First-principles data

crystal & symmetry & case & method & calculated gap between the highest occupied and lowest unoccupied levels [eV] \\
\hline
triclinic GeSi & P1 & neutral Si vacancy (V_Si) (site 4 of 7), 28-atom cell & r2SCAN+rVV10 & 0.000 \\
monoclinic cadmium sulphide & Cm & P on the S site (P_S) (site 4 of 6), 1 in 24 & DFT-HSE06 & 0.000 \\
rhombohedral Ge₄SSe₄Sn & R3m & Al on the Sn site (Al_Sn), 1 in 4 & DFT (LDA) & 0.000 \\
rhombohedral As₂Cs₄Zn & R3̄m & neutral Zn vacancy (V_Zn), 28-atom cell & B3LYP & 1.076 \\